Calculations on NiO5Sc2 [#12] with r2SCAN+U yield a V/N of 10.6 Å³ per atom.
With r²SCAN, we obtain for La6Co5GeC5 [Pmmm] a largest local moment of 1.30 Bohr magnetons, a net magnetization of 0.00 T, an absolute DOS spin polarization at E_F of 0.00 % and an energetic preference for ferromagnetism over the lowest-lying alternative ordering of -105 meV per magnetic atom.
Calculations on NaCuMnSe2 [P3m1] with r²SCAN yield a ΔE_f of -0.85 eV atom⁻¹.
With r²SCAN, we obtain for Cu3O4 [#88] a bulk modulus of 142 GPa.
With r²SCAN, we obtain for a (201) slab of LiBO2 (lithium metaborate) [#9] a surface energy γ of 1.02 J m-2.
With r2SCAN+rVV10, we obtain for CuNiFeS4 [Imma] a net magnetic moment μ of 0.13 μB/atom.
Calculations on Ga2Ge [#5] with r²SCAN yield a density of 5.60 g/cm^3, a decomposition energy (negative if stable) of 66 meV atom⁻¹, an E_coh of 3.12 eV atom⁻¹ and a density of states at the Fermi level of 0.20 per eV per atom.
With r²SCAN, we obtain for Mn2BN [P63/mmc] a ΔE_f of -0.07 eV atom⁻¹.
With r2SCAN+rVV10, we obtain for Sc2SiSe5 [P63/mmc] a density of 4.28 g/cm^3, a decomposition energy (negative if stable) of 156 meV atom⁻¹ and an E_coh of 4.61 eV atom⁻¹.
Calculations on ScTa3 [#6] with r²SCAN yield a computed bandgap energy of 0.00 eV.
With r²SCAN, we obtain for BeF6Mn [#14] (remark: the crystal is unstable) a decomposition energy per F2 released of 2.91 eV per molecule.
As measured, RuSe2 (Pa-3) has a formation enthalpy of -175.3 kJ/mol (298.15 K, weighted average of second- and third-law evaluations, selenium vapour pressure). With r2SCAN+rVV10, we obtain for RuSe2 (ruthenium diselenide) [#58] a ΔE_f of -0.53 eV atom⁻¹.
Calculations on MgOSn [#129] with r2SCAN+rVV10 yield a V/N of 19.7 Å³ per atom.
Calculations on NiO5Sr3 [#123] with r2SCAN+U yield a largest local moment of 0.80 Bohr magnetons, a net magnetization of 0.00 T, an absolute DOS spin polarization at E_F of 96 % and an energetic preference for ferromagnetism over the lowest-lying alternative ordering of 6 meV per magnetic atom.
With PBEsol+DMFT at 600 K with a fixed double counting, paramagnetic, we obtain for N3ScVY [#156] (double counting: fixed, bands: pbesol, kelvin: 600) a DMFT gap in the paramagnetic phase of 0.0 eV, a mass renormalisation factor within DMFT of 1.99, an electronic specific heat coefficient γ per formula unit from dynamical mean-field theory of 9.3 mJ/(mol K²), a maximum persistent local magnetic moment along one axis in the paramagnetic state (DMFT) of 0.88 Bohr magnetons and a maximum root-mean-square z component of the instantaneous local moment in DMFT of 1.93 Bohr magnetons.
With diffusion Monte Carlo on cohesion (with LDA's fixed nodes, against r2SCAN), we obtain for AlN (aluminium nitride) a change in cohesive energy on going from DFT to diffusion QMC of -0.01 eV atom⁻¹.